First-principles data

| compound | symmetry | case | functional | remark | result |
|---|---|---|---|---|---|
| Pb4SSeTe2 | R3m | - | HSE03 | - | theoretical VBM–CBM gap 0.81 eV |
| rhombohedral HfNb₄ | R-3m | at the lattice parameters of TiNb₄ | HSE12 | without LO-TO splitting | ω_max(Γ) 203 cm⁻¹ |
| AgSO4 | I-4 | - | r2SCAN+D4 | - | average volume per atom 13.1 Å3/atom |
| orthorhombic InAlBP₃ | Pmn2₁ | - | B1WC | - | theoretical E_g (direct) 1.306 eV |